{"compound": "unsupported orthorhombic TiO2(001) film (α-PbO2 type, Pbcn, 2 cation layers)", "system": "indexed with a = 4.5 Å, b = 5.5 Å, c = 4.9 Å, no adsorbates", "method": "HSE06 on r²SCAN+rVV10 geometries", "remark": "not checked against measurements; these methods wrongly put other TiO2 phases below rutile", "energy of the crystal that it was cut from relative to the bulk rutile (P42/mnm) phase [meV per cation]": -6.7}